Computed values

Task: estimate the spin-polarised G₀W₀@r2SCAN result for calcium manganese oxide [Pnma, orthorhombic] (start: r²SCAN).
Answer: r²SCAN-based G₀W₀ offset of the lowest unoccupied d level above the conduction band edge 0.00 eV